DFT results

Compound, Space group, Theory, Computed band gap [eV]
rhombohedral YOBr, R-3m, rev-vdW-DF2, 3.53
trigonal Mo2SSeTe2, P3m1, rev-vdW-DF2, 0.25